## AsBi2Y3 in P-3m1, same cell size and shape as Y3PBi2
r2SCAN results
mean distance to the closest neighbouring atom: 3.020 angstrom
average distance from the As site to its 6 nearest neighbors: 2.939 angstrom

## cubic rubidium hexabromotellurate, same cell size and shape as Cs2TeBr6
r2SCAN results
mean distance to the closest neighbouring atom: 2.986 angstrom
average distance from the Rb site to its 12 nearest neighbors: 3.911 angstrom

## MgZnSn2As4 in I-4, on the lattice of MgCdSn2As4
r2SCAN results
mean distance to the closest neighbouring atom: 2.585 angstrom
average distance from the Zn site to its 4 nearest neighbors: 2.539 angstrom

## Au3InSb2 in I4/mmm, sheared by +3.6% between the [100] and [001] axes
r2SCAN results
mean distance to the closest neighbouring atom: 2.782 angstrom
shortest center-to-vertex distance in the Au coordination polyhedron: 2.742 angstrom
maximum first-shell Au–neighbour separation r_max: 3.016 angstrom

## Ga3As2Sb in P3m1, on the lattice of Al3As2Sb
r2SCAN results
mean distance to the closest neighbouring atom: 2.491 angstrom
average distance from the Ga site to its 4 nearest neighbors: 2.534 angstrom

## hexagonal lithium peroxide in P6_3/mmc, +1.6% biaxial strain parallel to (0001), zero out-of-plane strain
r2SCAN results
mean distance to the closest neighbouring atom: 1.799 angstrom
shortest center-to-vertex distance in the O coordination polyhedron: 1.539 angstrom
maximum first-shell O–neighbour separation r_max: 1.539 angstrom

## vacancy-ordered double perovskite cesium hafnium bromide in Fm-3m, same cell size and shape as Cs2HfCl6
HSE06 results
mean distance to the closest neighbouring atom: 2.863 angstrom
average first-shell bond length around the Br site: 2.603 angstrom

## Sr2SiO4 in I4/mmm, on the lattice of Ca2SiO4
r2SCAN results
mean distance to the closest neighbouring atom: 1.933 angstrom
average distance from the Sr site to its 9 nearest neighbors: 2.482 angstrom

## BBa3O3Sb in P6_3/mmc, same cell size and shape as Sr3BSbO3
r2SCAN results
mean distance to the closest neighbouring atom: 2.106 angstrom
average first-shell bond length around the Ba site: 2.661 angstrom

## fluorite-type iron disilicide, +3.6% biaxial strain parallel to (001), zero out-of-plane strain
r2SCAN results
mean distance to the closest neighbouring atom: 2.370 angstrom
shortest center-to-vertex distance in the Si coordination polyhedron: 2.370 angstrom
maximum first-shell Si–neighbour separation r_max: 2.370 angstrom

## AlBrCuGaS3 in Cm, sheared by +3% between the [001] and [010] axes
r2SCAN results
mean distance to the closest neighbouring atom: 2.263 angstrom
shortest center-to-vertex distance in the Al coordination polyhedron: 2.255 angstrom
maximum first-shell Al–neighbour separation r_max: 2.300 angstrom

## AsCsKNa in P-3m1, same cell size and shape as CsKNaP
HSE06 results
mean distance to the closest neighbouring atom: 3.267 angstrom
average distance from the As site to its 3 nearest neighbors: 2.995 angstrom

## AlRu2Sc2 in Immm, +1.6% biaxial strain parallel to (001), zero out-of-plane strain
r2SCAN results
mean distance to the closest neighbouring atom: 2.634 angstrom
shortest center-to-vertex distance in the Al coordination polyhedron: 2.583 angstrom
maximum first-shell Al–neighbour separation r_max: 2.583 angstrom

## Ga4Pb in I4/m, same cell size and shape as Al4Pb
r2SCAN results
mean distance to the closest neighbouring atom: 2.836 angstrom
average distance from the Ga site to its 12 nearest neighbors: 3.020 angstrom

## Pb5SrTe6 in C2/m, same cell size and shape as SrSn5Te6
HSE06 results
mean distance to the closest neighbouring atom: 3.199 angstrom
average distance from the Pb site to its 6 nearest neighbors: 3.209 angstrom

## GeHf2N4 in I-42d, +2.4% strain along [001], no Poisson relaxation
r2SCAN results
mean distance to the closest neighbouring atom: 1.920 angstrom
shortest center-to-vertex distance in the N coordination polyhedron: 1.860 angstrom
maximum first-shell N–neighbour separation r_max: 2.174 angstrom

## RuSn in Pm-3m, same cell size and shape as RuAl
r2SCAN results
mean distance to the closest neighbouring atom: 2.583 angstrom
average distance from the Sn site to its 8 nearest neighbors: 2.583 angstrom

## Er2BiO2 in I4/mmm, on the lattice of La2BiO2
PBEsol results
mean distance to the closest neighbouring atom: 2.560 angstrom
average distance from the Er site to its 4 nearest neighbors: 2.248 angstrom

## LaNi2ScSn2 in P-3m1, sheared by +2.25% between the [11-20] and [0001] axes
r2SCAN results
mean distance to the closest neighbouring atom: 2.743 angstrom
shortest center-to-vertex distance in the Sn coordination polyhedron: 2.584 angstrom
maximum first-shell Sn–neighbour separation r_max: 3.372 angstrom

## CrB-type vanadium monoboride, -2.4% strain along [010], no Poisson relaxation
r2SCAN results
mean distance to the closest neighbouring atom: 1.998 angstrom
shortest center-to-vertex distance in the V coordination polyhedron: 2.216 angstrom
maximum first-shell V–neighbour separation r_max: 2.259 angstrom

## MoN4RuTi2 in P-6m2, same cell size and shape as Ti2NbMoN4
r2SCAN results
mean distance to the closest neighbouring atom: 2.097 angstrom
average distance from the Ru site to its 6 nearest neighbors: 2.310 angstrom

## LaEuPo2 in P4/mmm, +0.75% shear strain between [001] and [100]
PBEsol results
mean distance to the closest neighbouring atom: 3.269 angstrom
shortest center-to-vertex distance in the Eu coordination polyhedron: 3.269 angstrom
maximum first-shell Eu–neighbour separation r_max: 3.271 angstrom

## HfS6TiZr in P312, same cell size and shape as HfZrTiSe6
r2SCAN+D3(BJ) results
mean distance to the closest neighbouring atom: 2.499 angstrom
average distance from the S site to its 3 nearest neighbors: 2.542 angstrom

## AsLi3SSe3 in Cm, same cell size and shape as Li3SbSe3S
HSE06 results
mean distance to the closest neighbouring atom: 2.361 angstrom
average distance from the As site to its 4 nearest neighbors: 2.300 angstrom

## AlHf in Cmcm, same cell size and shape as HfNi
PBEsol results
mean distance to the closest neighbouring atom: 2.539 angstrom
average distance from the Al site to its 9 nearest neighbors: 2.647 angstrom

## CuAlCOCl4 in P-1, +1% uniaxial strain along [100], other dimensions held
r2SCAN+D3(BJ) results
mean distance to the closest neighbouring atom: 1.848 angstrom
shortest center-to-vertex distance in the Cu coordination polyhedron: 1.802 angstrom
maximum first-shell Cu–neighbour separation r_max: 1.802 angstrom

## CrRuTaZr in P4mm, same cell size and shape as TaNbCrRu
r2SCAN results
mean distance to the closest neighbouring atom: 2.672 angstrom
average distance from the Zr site to its 14 nearest neighbors: 2.902 angstrom

## As2Cu3K3 in R-3m, same cell size and shape as K3Cu3P2
PBEsol results
mean distance to the closest neighbouring atom: 2.697 angstrom
average distance from the As site to its 3 nearest neighbors: 2.323 angstrom

## Bi2MgTe4 in R-3m, sheared by +3.6% between the [0001] and [1-100] axes
r2SCAN+D3(BJ) results
mean distance to the closest neighbouring atom: 2.978 angstrom
shortest center-to-vertex distance in the Bi coordination polyhedron: 3.016 angstrom
maximum first-shell Bi–neighbour separation r_max: 3.275 angstrom

## 27R-silicon carbide in R3m, +1.6% biaxial strain parallel to (0001), zero out-of-plane strain
r2SCAN results
mean distance to the closest neighbouring atom: 1.898 angstrom
shortest center-to-vertex distance in the Si coordination polyhedron: 1.895 angstrom
maximum first-shell Si–neighbour separation r_max: 1.911 angstrom

## InAlP2 in P-4m2, +1.5% biaxial strain in the (110) plane, other dimensions held
r2SCAN results
mean distance to the closest neighbouring atom: 2.449 angstrom
shortest center-to-vertex distance in the Al coordination polyhedron: 2.412 angstrom
maximum first-shell Al–neighbour separation r_max: 2.412 angstrom

## H2OSn2 in C2/m, same cell size and shape as Sn2OF2
r2SCAN+rVV10 results
mean distance to the closest neighbouring atom: 1.978 angstrom
average distance from the H site to its 2 nearest neighbors: 2.022 angstrom